Computed values

## HI* → H* + I* on CoAl(110) (Al/Co-terminated) with 3.3 I/nm² preadsorbed, supercell area of 0.91 nm²
rev-vdW-DF2 results
remark: the saddle is mainly another motion than the bond's breaking
I-H distance in the transition state (breaking bond): 1.68 Å
magnitude of the transition state's imaginary frequency (rigid slab): 32 cm-1
net Bader charge on the adsorbate in the transition state: 0.07 e
zero-point correction to the forward barrier: -0.01 eV